Calculated properties

Calculations on a Zn substitutional on Nb (ZnNb) in NbC [#225] with PBEsol on r2SCAN geometries (remark: not checked against measurements; the ideal crystal is unstable in this method) yield a dissolution energy of Zn with elemental bulk Zn and Nb as reference states of 4.13 eV.
Calculations on the reaction OH* + N2H4 → NHNH2* + H2O (surface group's replacement) on hydroxylated TiO2 (anatase) (001), 4.7 terminal OH/nm^2 (1.28 nm² cell) with r2SCAN+rVV10 yield a TS distance between the H and O atoms that become bonded of 1.15 angstrom, a TS distance between the Ti and N atoms that become bonded of 2.03 angstrom, a R(N-H) in the transition-state geometry, bond broken of 1.35 angstrom, a R(Ti-O) in the transition-state geometry, bond broken of 2.37 angstrom and a lower bound on ν_imag at the transition state of 700 1/cm.
With rev-vdW-DF2, we obtain for the reaction Al(C2H5)2(EtCp)* → Al(C2H5)2* + (EtCp)* on Al/Co-terminated CoAl(110) (remark: this method missed its lab check; an adsorbate's ring lies on the surface, and has nearly left its metal) an activation energy (Ea) relative to the adsorbed reactant state of 0.60 eV.
Calculations on a Zn atom (bonded to 4 O; 3.45 Å from the defect) at interstitial H (charge +1; as a hydroxyl; nearest metals In at 2.6 Å, In at 2.7 Å, In at 2.7 Å, In at 2.8 Å and In at 2.9 Å) in non-crystalline In-Zn oxide of metal composition In:Zn = 1:1 with r2SCAN (remark: such values missed their lab check; a learned potential made the glass) yield a ⁶⁷Zn quadrupolar coupling constant C_Q of 17.7 MHz and an electric field gradient asymmetry parameter of 0.82.